In4SeS3 (Cm), +1% biaxial strain in the (100) plane by HSE06+D3(BJ) => volume per atom 26.5 Å³ per atom
HgScAu2Si2 (No. 187), +3% isotropic strain within the (0001) plane by PET-OMAD-S (machine-learned potential) => volume per atom 18.2 Å³ per atom